First-principles data

When the aqueous conversion of [As(C3H2O4)(OH)4]⁻ (trigonal bipyramidal, singlet, ligand bound by 1 carboxyl O) to [As(C3H3O4)(OH)5]⁻ (octahedral, singlet, ligand bound by 1 carboxyl O, protonated at carboxyl O) (balanced by liquid water; ligand, in any protonation state: malonate) is calculated with ωB97M-V/SMD//B3LYP-D4 with no outer waters (remark: not checked against measurements), the Gibbs energy change under standard-state conditions at 25 °C is 16.6 kJ/mol.

We ran LC-ωPBE-D3(BJ)/SMD//B3LYP-D4 with no outer waters on the aqueous conversion of [Cu(C3H6NO2)(H2O)] (T-shaped, singlet, ligand bound by 1 amine N and 1 carboxyl O) to [Cu(C3H6NO2)(H2O)2] (T-shaped, singlet, ligand bound by 1 amine N) (balanced by liquid water; ligand, in any protonation state: β-alaninate) (remark: not checked against measurements) and found that its Gibbs energy change under standard-state conditions at 25 °C is 16.1 kJ/mol.

When the aqueous conversion of [RuOF4(H2O)] (octahedral, triplet) to [RuOF4] (square pyramidal, singlet) (balanced with H2O(l)) is calculated with PBE0-D3(BJ)/SMD//B3LYP-D4 with no outer waters (remark: not checked against measurements), the Gibbs energy change under standard-state conditions at 25 °C is 12.2 kJ/mol.

We ran r2SCAN-D4/SMD//B3LYP-D4 with no outer waters on the aqueous conversion of [Ta(SO3)(OH)3(H2O)] (distorted octahedral, singlet, ligand bound by 2 O) to [Ta(HSO3)(OH)4(H2O)] (octahedral, singlet, ligand bound by 1 O, protonated at O) (balanced by liquid water; ligand, in any protonation state: sulfite) (remark: not checked against measurements) and found that its Gibbs energy change under standard-state conditions at 25 °C is 14.7 kJ/mol.